First-principles data

* amorphous In-Zn-O with In:Zn = 1:2, O atom (bonded to 1 In and 3 Zn; 3.23 Å from the defect) at an O vacancy holding one H (charge -1; as H on metal; the missing O was bonded to 4 Zn; nearest metals Zn at 1.7 Å, Zn at 1.7 Å, Zn at 1.9 Å, Zn at 2.3 Å and Zn at 3.2 Å): r2SCAN (remark: such values missed their lab check; a learned potential made the glass; it may ionize in a larger cell; metals trap two of the electrons, and in HSE06 such forms are almost never as stable as charge +1) quadrupole coupling C_Q of ¹⁷O 3.51 MHz, field-gradient asymmetry η 0.10
* intermediate in the aqueous cleavage of the Si-O bond of Si-OH at a corner of the cube Si8O12, whose other corners bear H (a cluster model of SiO2) by OH⁻, 3 further explicit waters, etchant at 1 mol/L, associative path; at this point: adduct: ωB97M-V/SMD//B3LYP-D4 Si-O Wiberg bond order (bond to the leaving group) 0.69, intrinsic atomic orbital charge on the central Si 1.87 e, intrinsic atomic orbital charge on the leaving O -0.88 e
* wurtzite ZnS with 25% Cd on the cation sublattice, zero stress, single Zn36Cd12S48 SQS, homogeneous polarization switching via the nonpolar h-BN-like phase: PBEsol (remark: the same calculation in r2SCAN+rVV10 missed its lab check; real films switch at far lower fields) intrinsic coercive field from the path's steepest slope (forward) 36.7 MV/cm, intrinsic coercive field from the path's steepest slope (backward) 36.2 MV/cm
* orthorhombic Ru2Si (space group Pnma), Va_{Ru}–N_{i} pair, Ru vacancy at Wyckoff 4c, nearest Si neighbor at 2.45 Å: RPBE (remark: not checked against measurements) formation energy relative to that of N's most stable site (extreme Ru-rich limit, where a native defect costs no energy) 0.88 eV, formation energy relative to that of N's most stable site (extreme Si-rich limit, where a native defect costs no energy) 0.22 eV, formation energy relative to that of N's most stable site (chemical potentials midway between their two extremes) 0.55 eV
* fluorine diffusion along the [001]-tilt Σ13 (510) symmetric grain boundary in bcc W: r2SCAN (remark: this method missed its lab check) energy of the substitutional F above the most stable state of F there 0.15 eV, energy of the interstitial F above the most stable state of F there 0.00 eV
* polar orthorhombic (Pca21) Hf0.25Zr0.75O2 with Si on 6.25% of the cation sites, σ = 0, Zr23Hf7Si2O64 SQS (one configuration), homogeneous P reversal through P4_2/nmc: r²SCAN+rVV10 (remark: a more distorted form of the stress-free polar phase is lower) mean travel of the anions relative to the cations 0.433 Å, effective charge of an anion over its travel -1.94 e
* ordered Hf0.5Zr0.5O2 (space group Pc), Rh_{Hf} center, polar orthorhombic phase, Hf and Zr in alternate (001) planes, charge 0, spin 1/2, about C1 symmetry, nucleus: Rh with 6 O at 1.94 to 2.09 Å, part of the defect and with the most spin: DD-PBE0 on HSE06 geometries net spin on the atom (in its Voronoi cell) 0.698 electrons
* clean β-Ga2O3 (010) surface, ordered monolayer of the sulfonic acid C12H26O3S (R-SO3H → RSO3* + H*, R = dodecyl, H* on a surface anion), molecular coverage 1.46 nm⁻², 1 per periodic cell: rev-vdW-DF2 number of gauche bonds in the tails 0 per cell, mean number of bonds to the surface 2 per molecule, mean bond length from the molecule's O to the surface's Ga 1.95 Å
* amorphous In-Ga-Zn oxide (In:Ga:Zn = 1:2:1), O atom (bonded to 3 Ga; 3.80 Å from the defect) at interstitial H (charge -1; as a hydroxyl; nearest metals Ga at 2.2 Å, Zn at 2.4 Å, Zn at 2.5 Å, Ga at 2.5 Å and Zn at 2.6 Å): r2SCAN (remark: not checked against measurements; a learned potential made the glass; metals trap two of the electrons, and in HSE06 such forms are almost never as stable as charge +1; includes a lasting rearrangement of the glass; without the cell's charged background, about 0.2 eV higher per unit of positive charge; with the core hole its sign may differ) initial-state O 1s binding-energy shift (relative to its element's mean in the defect-free film) 0.22 eV, initial-state O 1s binding-energy shift (relative to the same atom without the defect) 0.08 eV
* bilayer of SnSSe (S-Sn-Se from the bottom) in AbC BcA stacking, site letters run upward through the stack, cations lowercase and anions uppercase: rev-vdW-DF2 (remark: not checked against measurements; sensitive to the choice of valence shells) energy relative to AbC AbC stacking 25.94 meV per unit cell, interlayer spacing between the facing atomic planes 3.081 Å
* layered hexagonal (held flat) GaN with Zn on 16.7% of the cation sites and Si on 16.7% of the cation sites, clamped to the wurtzite phase's (0001) plane at 0% biaxial strain, one quasi-random Ga32Zn8Si8N48 cell: r²SCAN+rVV10 effective coordination number of Ga 3.2, mean bond length of Ga 1.857 Å, effective coordination number of Zn 3.1, mean bond length of Zn 1.917 Å, effective coordination number of Si 3.5, mean bond length of Si 1.734 Å
* 4H-carborundum, P_{C}–Mg_{Si} pair, 4H polytype, charge +2, spin 3/2, on the quasi-cubic site of C and the quasi-cubic site of Si, about C3v symmetry, nucleus: Mg with 4 C at 2.09 to 2.36 Å and 1 P at 2.39 Å, part of the defect, 2.09 Å from the atom with the most spin: DD-PBE0 on HSE06 geometries quadrupole coupling eQVzz/h of ²⁵Mg 2.80 MHz, net spin on the atom (in its Voronoi cell) 0.140 electrons
* interstitial H in amorphous In2O3 (in cells of 150 atoms), H attached to In (1.82 Å) and a second In (1.90 Å), 2.40 Å from the closest O, charge state q = -1: r2SCAN (remark: a learned potential made the glass; this method's wavenumbers just missed their lab check) highest harmonic wavenumber of H 1575 cm-1, Bader charge of H -0.40 e
* TaC(100) at zero adsorbate coverage, etch step XeF2(g) → 2 F (each on 1 Ta) + Xe (on 1 Ta) (XeF2 breaking its Xe-F bond), surface unit cell of 1.29 nm²: rev-vdW-DF2//r²SCAN+rVV10 (remark: not checked against measurements) reaction energy (from the separated reactants to the product) -7.31 eV
* amorphous InGaZnO4, O atom (bonded to 1 Ga and 2 Zn; to 1 In, 1 Ga and 2 Zn without the defect; 3.56 Å from the defect) at an O vacancy holding one H (charge -1; as H on metal; the missing O was bonded to 2 In and 1 Zn; nearest metals In at 1.8 Å, In at 1.9 Å, Zn at 2.2 Å, Ga at 2.8 Å and Ga at 3.0 Å): r2SCAN (remark: such values missed their lab check; a learned potential made the glass; the structure isn't a minimum in HSE06; it may ionize in a larger cell; metals trap two of the electrons, and in HSE06 such forms are almost never as stable as charge +1; the sign means little, as η is near 1) quadrupole coupling C_Q of ¹⁷O 3.34 MHz, field-gradient asymmetry η 0.96
* wurtzite ZnO (space group P63mc), Tc on Zn's site, charge +1, spin 2, about Cs symmetry, nucleus: O with 3 Zn at 1.95 to 1.98 Å and 1 Tc at 2.19 Å, 2.19 Å from the atom with the most spin: r²SCAN on HSE06 geometries (remark: in a test radical the isotropic part was over 25% off the all-electron value) isotropic ¹⁷O hyperfine coupling a -25.9 MHz, axial ¹⁷O hyperfine coupling b (A∥ = a + 2b) -2.24 MHz
* Ru(C2H5)F4···Al(C2H5)2F product complex formed by gas-phase ligand exchange between RuF5 and Al(C2H5)3, quartet state: ωB97X-V Al-F distance (bond that the reaction forms) 1.67 Å, Al-F Mayer bond order (bond that the reaction forms) 1.05
* reaction Ni(dmap)2* + H* → Ni(dmap)* + Hdmap* on Al-terminated NiAl(100), Hdmap: 1-dimethylamino-2-propanol, dmap: 1-dimethylamino-2-propoxide: optB88-vdW//rev-vdW-DF2 (remark: this method puts whole depositions too far uphill; a bond is so stretched that an adsorbate may be little more than its pieces) reaction energy (each species adsorbed separately) 0.97 eV
* amorphous In-Ga-Zn oxide (In:Ga:Zn = 1:1:2), O atom (bonded to 1 Ga and 2 Zn; 3.16 Å from the defect) at an O vacancy with one H 2.1 Å away (charge -1; as H on metal; the missing O was bonded to 1 Ga and 3 Zn; the metals nearest to the vacant site are Ga at 1.5 Å, Zn at 1.7 Å, Zn at 1.8 Å, Zn at 2.0 Å and Zn at 3.3 Å): r2SCAN (remark: such values missed their lab check; a learned potential made the glass; it may ionize in a larger cell; metals trap two of the electrons, and in HSE06 such forms are almost never as stable as charge +1) quadrupole coupling C_Q of ¹⁷O 5.60 MHz, field-gradient asymmetry η 0.17
* h-boron nitride, Mg_{B}–C_{N} pair, at the measured lattice, charge +1, spin 1/2, about Cs symmetry, nucleus: N with 2 B at 1.44 Å and 1 Mg at 2.01 Å, with the most spin, mean of 2 alike: PBEsol on HSE06 geometries isotropic ¹⁴N hyperfine coupling a 33.2 MHz, axial ¹⁴N hyperfine coupling b (A∥ = a + 2b) 19.5 MHz, quadrupole coupling eQVzz/h of ¹⁴N 2.20 MHz, net spin on the atom (in its Voronoi cell) 0.385 electrons
* amorphous multicomponent oxide with In, Ga and Zn cations in a mole ratio of 2:1:3, O atom (neighbours Zn at 1.93 Å (which has 4 O), Zn at 1.95 Å (4 O), Zn at 2.00 Å (4 O), In at 2.22 Å (5 O)), quenched structure 5, no defects, broadening of 1 eV, energy axis shifted so the ZnO peak matches experiment: LAK with a full core hole on r²SCAN geometries (remark: such values missed their lab check; a learned potential made the glass) onset of the O K-edge absorption (where the cross-section reaches 0.25 Mb) 531.85 eV, centroid of the O K-edge absorption (over 528 to 548 eV) 538.57 eV, peak energy of the O K-edge absorption (1st of 3 peaks) 534.5 eV, peak energy of the O K-edge absorption (2nd of 3 peaks) 537.4 eV, peak energy of the O K-edge absorption (3rd of 3 peaks) 541.7 eV
* amorphous In-Zn-O with In:Zn = 1:3, O atom (bonded to 1 In and 3 Zn; 3.15 Å from the defect) at interstitial H (charge +1; as a hydroxyl; nearest metals Zn at 2.3 Å, Zn at 2.4 Å, In at 2.7 Å, Zn at 2.9 Å and Zn at 3.2 Å): r2SCAN (remark: such values missed their lab check; a learned potential made the glass; includes a lasting rearrangement of the glass) quadrupole coupling C_Q of ¹⁷O 2.08 MHz, field-gradient asymmetry η 0.69
* adsorbed CH3CH2OH on the ruthenium (0001) surface already bearing 1.9 methylcyclopentadienyl groups per square nanometer, 1.59 nm² surface supercell: rev-vdW-DF2 (remark: this method missed its lab check on clean surfaces; the clean surface's cell may differ in width) change in adsorption energy from the clean surface (positive if weaker) 0.09 eV
* reaction Ir(C2H4)2(acac)* → Ir(C2H4)(acac)* + C2H4* on Ir(111) precovered with 5.6 NH per nm², 1.61 nm² cell, acac: acetylacetonate: harmonic transition-state theory on r²SCAN+rVV10//rev-vdW-DF2 (remark: the same calculation in rev-vdW-DF2 missed its lab check on clean surfaces' barriers; the layer has a lower arrangement that the search missed; the layer rearranges into a higher form than its reference, and a lower one may exist; the search may have missed a lower arrangement of the layer; may be too fast, as any rise to the separated fragments isn't counted) log10 of the forward rate constant in s⁻¹ (200 °C) 2.8, log10 of the forward rate constant in s⁻¹ (300 °C) 4.9, log10 of the forward rate constant in s⁻¹ (400 °C) 6.4